Computed values

formula  space group  case  functional  remark  result
InGa$_2$AlO$_6$  R$\bar{3}$  5 GPa  r2SCAN  -  computed band gap E$_g$ 3.5 eV
CaCd$_2$Ga$_2$N$_4$  Cm  -  HSE06  -  computed band gap E$_g$ 1.2 eV
Ti$_3$MnFe$_2$  P4/mmm  8 GPa  PBEsol  -  electronic DOS in a window of about ±0.2 eV centered on the Fermi energy 0.627 states/eV per atom; spin polarization near the Fermi level -18.68 %; max. atomic spin moment m$_s$ 0.270 μ_B
Mg$_4$RhAg  P4/mmm  -  HSE06  -  volume 18 Å³/atom
HfNb3N4  Pmm2  -  r2SCAN  -  volume 11 Å³/atom
LaAu2GeSi  I4mm  -  r2SCAN  -  theoretical density 10.39 g/cc; mean nearest-neighbour distance 2.643 Å; lattice parameter along the a axis 4.416 Å; c 10.39 Å; average of the 4 shortest interatomic distances from the Au site 2.612 Å
Cs2Li2SeTe  P4mm  -  SCAN0  -  computed band gap E$_g$ 4.0 eV
BeInAlTe$_4$  I$\bar{4}$  -  mTASK  -  average electron effective mass 0.27 m₀
BaP3  P21/c  -  r2SCAN  -  volume 25 Å³/atom
CuNbAl$_2$  P4/mmm  -  PBEsol  without LO-TO splitting  highest Γ-point phonon frequency 376 cm⁻¹
AlInO2  I4mm  -  HSE06  -  maximum zone-centre vibrational frequency of the computational cell 712.4 cm⁻¹; enthalpy of mixing ΔH$_{mix}$ from the I4/mmm end members InO and AlO -24.18 meV atom⁻¹
Ga$_6$AlP$_5$As$_2$  R3m  -  PET-OMat-S (machine-learned potential)  -  stiffness matrix element C44 40.73 GPa; Poisson's ratio ν$_H$ in the Hill approximation 0.236; Vickers hardness H$_V$ from an empirical formula 6.920 GPa; aggregate compressional wave velocity V$_P$ 5.681 km s⁻¹; transverse sound velocity v$_t$ of the polycrystalline aggregate 3.340 km s⁻¹; elastic-constant Debye temperature T$_D$ 395.4 K
Li2CdSiSe4  I-42m  -  PBEsol  -  volume 23 Å³/atom
YScCuNi  F$\bar{4}$3m  -  PBEsol  -  volume 18 Å³/atom
HfZrTaNb$_5$S$_{12}$  P1  -  PET-MAD-S 1.6 (machine-learned potential)  -  VRH shear modulus G 44.33 GPa; polycrystalline Young's modulus (Hill) 108.6 GPa; maximum zone-centre vibrational frequency of the computational cell 423.9 cm⁻¹; Poisson's ratio ν$_H$ in the Hill approximation 0.225; aggregate compressional wave velocity V$_P$ 4.954 km s⁻¹; transverse sound velocity v$_t$ of the polycrystalline aggregate 2.951 km s⁻¹
SnSTe  C2/m  -  r2SCAN+rVV10  -  electronic DOS in a window of about ±0.2 eV centered on the Fermi energy 0.162 states/eV per atom